Computed values

GaMe3 adsorbed on α-cristobalite SiO2(101) with 4.9 single silanols per nm², coverage 0.61 per nm², intact by HSE06-D3//r²SCAN+rVV10 (remark: the same calculation in r2SCAN+rVV10 missed its lab check) -> adsorption energy (negative if bound) -0.83 eV
clean monoclinic HfO₂(-111) substrate after SiCl₂ adsorption, coverage 0.76 per nm², intact by HSE06-D3//r²SCAN+rVV10 (remark: not checked against measurements; a bond of the surface opens) -> adsorption energy (negative if bound) -1.56 eV
adsorbed HCHO on Ir(111) by r²SCAN+rVV10//rev-vdW-DF2 (remark: the same calculation in rev-vdW-DF2 missed its lab check; some starts fell apart, so it may be short-lived) -> adsorption energy (negative if bound) -1.33 eV, formation energy (against CH4(g), H2O(g) and H2(g)) 1.28 eV
O2 adsorbed on Ru(0001), with a full layer of H in fcc hollows, coverage 0.99 per nm², intact by r²SCAN+rVV10 (remark: not checked against measurements; at best metastable, as a reacted form is lower in r2SCAN+rVV10; a bond of the surface opens) -> adsorption energy (negative if bound) -0.64 eV
CF2 adsorbed on bare hexagonal La2O3(0001), coverage 0.83 per nm², intact by ωB97M-V//r²SCAN+rVV10 (remark: not checked against measurements; at best metastable, as a reacted form is lower in r2SCAN+rVV10) -> adsorption energy (negative if bound) -1.82 eV
H₂O adsorbed on a bare TiSi₂ (C54) (001) slab, coverage 0.64 per nm², intact by optB88-vdW (remark: not checked against measurements; the thin slab distorts; the surface is metastable, as it has a lower form) -> adsorption energy (negative if bound) -0.97 eV
adsorbed MoO₂Cl₂ on Mo(110) by optB88-vdW//rev-vdW-DF2 (remark: the same calculation in rev-vdW-DF2 missed its lab check) -> adsorption energy (negative if bound) -4.94 eV, formation energy (against Mo(s), HCl(g), H2O(g) and H2(g)) -5.78 eV
AlClI₂ on the Al/Sc-terminated (111) surface of Al₃Sc by rev-vdW-DF2 (remark: this method missed its lab check) -> adsorption energy (negative if bound) -2.32 eV, formation energy (against Al(s), HCl(g), HI(g) and H2(g)) -5.13 eV
SiMe2(NMe2)2 adsorbed on hydroxylated bixbyite Y2O3(111), with 3.1 bridging OH per nm², coverage 0.52 per nm², intact by RPBE-D3//r²SCAN+rVV10 (remark: not checked against measurements) -> adsorption energy (negative if bound) -0.86 eV
NHNH on Rh(111) with 11.9 preadsorbed F atoms per nm², 1.01 nm² cell by r²SCAN+rVV10//rev-vdW-DF2 (remark: the same calculation in rev-vdW-DF2 missed its lab check on clean surfaces; the slab's lower magnetic state isn't used) -> adsorption energy (negative if bound) -2.62 eV, change in adsorption energy from the clean surface (positive if weaker) -0.36 eV
CH₃C(CH₂)CH₃ adsorbed on the Al-terminated Al₃Ti(110) surface by RPBE//rev-vdW-DF2 (remark: the same calculation in rev-vdW-DF2 missed its lab check) -> adsorption energy (negative if bound) 0.11 eV, formation energy (against CH4(g) and H2(g)) 3.79 eV
CH3C(CH2)NH2 adsorbed on Mo/N-terminated β-Mo2N(001) by optB88-vdW//rev-vdW-DF2 (remark: the same calculation in rev-vdW-DF2 missed its lab check) -> adsorption energy (negative if bound) -2.15 eV, formation energy (against CH4(g), NH3(g) and H2(g)) 1.07 eV
atomic Cl adsorbed on bare NiSi(010), in the setting Pnma, whose b is the shortest axis, coverage 0.89 per nm² by rev-vdW-DF2 (remark: not checked against measurements; may include a relaxation of the slab itself; the thin slab distorts; the surface is metastable, as it has a lower form) -> adsorption energy (negative if bound) -3.75 eV, adsorption energy (against half a free Cl2 molecule) -2.34 eV
SiH₄ adsorption on Si(100)-2×1 with a single Br on each atom of every dimer, coverage 0.85 per nm², intact by RPBE-D3//r²SCAN+rVV10 (remark: not checked against measurements) -> adsorption energy (negative if bound) -0.16 eV
CF2 adsorbed on bare wurtzite ZnO(10-10), coverage 0.75 per nm², intact by r²SCAN+rVV10 (remark: not checked against measurements; a bond of the surface opens) -> adsorption energy (negative if bound) -2.39 eV
SiH₂I₂ adsorbed at the fluorinated (0001) face of α-Al₂O₃, 15.3 bridging F per square nanometre, coverage 0.73 per nm², intact by r²SCAN+rVV10 (remark: not checked against measurements) -> adsorption energy (negative if bound) -0.34 eV
SiH₃CH₃/t-WSi₂(112) (Si-terminated) by rev-vdW-DF2 (remark: this method missed its lab check) -> adsorption energy (negative if bound) -0.31 eV, formation energy (against CH4(g), SiH4(g) and H2(g)) -0.07 eV
H2O adsorbed on hydroxylated MgO(111), with 13.1 bridging OH per nm², coverage 1.09 per nm², intact by ωB97M-V//r²SCAN+rVV10 (remark: not checked against measurements) -> adsorption energy (negative if bound) -0.45 eV
SiH₂ adsorbate on NH₂/NH-terminated β-Si₃N₄(0001) (6.0 NH₂ nm⁻², 6.0 NH nm⁻²), coverage 0.67 per nm², intact by ωB97M-V//r²SCAN+rVV10 (remark: not checked against measurements) -> adsorption energy (negative if bound) -1.70 eV
Mo(CO)₆ precursor or reactant on an unpassivated cubic TaN (100) surface, distorted, coverage 0.65 per nm², intact by rev-vdW-DF2 (remark: the same calculation in r2SCAN+rVV10 missed its lab check; the thin slab distorts; the surface is metastable, as it has a lower form) -> adsorption energy (negative if bound) -2.85 eV
SiI₃N(C(CH₃)(NCH(CH₃)₂))(CH(CH₃)₂)/CoSi₂(111) (Si-terminated) by rev-vdW-DF2 (remark: this method missed its lab check; a lower, chelated state may have been missed) -> adsorption energy (negative if bound) -0.37 eV, formation energy (against CH4(g), NH3(g), SiH4(g), HI(g) and H2(g)) 3.72 eV
Mo(NtBu)2(NMe2)2 adsorbed on W(110), with half a layer of O in threefold hollows (2×1), coverage 0.59 per nm², intact by vdW-DF2 (remark: not checked against measurements) -> adsorption energy (negative if bound) -1.16 eV
XeF₂ adsorbate on a fluorinated m-ZrO₂(-111) slab, 18.0 F atoms/nm², coverage 0.75 per nm², intact by ωB97M-V//r²SCAN+rVV10 (remark: not checked against measurements; the surface is metastable, as it has a lower form; a bond of the surface opens) -> adsorption energy (negative if bound) -1.06 eV
SiCl₄-adsorbed hydroxylated bixbyite In₂O₃ (111) surface, 3.4 bridging OH groups/nm², coverage 0.56 per nm², intact by RPA@PBEsol//r²SCAN+rVV10 (remark: not checked against measurements; partly dissociated, with a bond stretched by over 18%; at best metastable, as a reacted form is lower in r2SCAN+rVV10; a bond of the surface opens) -> adsorption energy (negative if bound) -1.14 eV
MeSO3H adsorbed on hydroxylated anatase TiO2(001), with 4.7 terminal OH per nm², coverage 0.78 per nm², intact by RPBE-D3//r²SCAN+rVV10 (remark: not checked against measurements; the real surface's reconstruction is left out; at best metastable, as a reacted form is lower in r2SCAN+rVV10) -> adsorption energy (negative if bound) -0.86 eV
Me3Al on the unpassivated NiAl(110) surface, coverage 1.08 per nm², intact by vdW-DF2 (remark: the same calculation in r2SCAN+rVV10 missed its lab check; counts from the monomer, though the vapour can be largely dimers) -> adsorption energy (negative if bound) -0.45 eV
CH3NC(CH3)NCO adsorbed on Cu(111) by optB88-vdW//rev-vdW-DF2 (remark: the same calculation in rev-vdW-DF2 missed its lab check) -> adsorption energy (negative if bound) -1.26 eV, formation energy (against CH4(g), NH3(g), H2O(g) and H2(g)) 5.15 eV
O2 adsorbed on bare Pt(111), coverage 0.94 per nm², intact by r²SCAN+rVV10 (remark: this method missed its lab check; the program warned about an electronic state) -> adsorption energy (negative if bound) -0.77 eV
MgCp2 adsorbed on 4H-SiC(0001), with one OH on each top Si atom, coverage 1.02 per nm², intact by r²SCAN+rVV10 (remark: not checked against measurements; an idealized termination) -> adsorption energy (negative if bound) -0.50 eV
atomic Cl adsorbed on bare WC(0001), ending in W, coverage 1.14 per nm² by r²SCAN+rVV10 (remark: this method missed its lab check) -> adsorption energy (negative if bound) -4.81 eV, adsorption energy (against half a free Cl2 molecule) -3.50 eV
pyridine adsorbed on bare β-Ga2O3(010), coverage 0.73 per nm², intact by rev-vdW-DF2//r²SCAN+rVV10 (remark: the surface is metastable, as it has a lower form) -> adsorption energy (negative if bound) -1.90 eV
MoF₃ adsorbed on the Si-terminated (10-11) surface of hexagonal MoSi₂ by r²SCAN+rVV10//rev-vdW-DF2 (remark: the same calculation in rev-vdW-DF2 missed its lab check; the surface itself rearranges; a bond is so stretched that an adsorbate may be little more than its pieces; some starts fell apart, so it may be short-lived) -> adsorption energy (negative if bound) -3.80 eV, formation energy (against Mo(s), HF(g) and H2(g)) -2.66 eV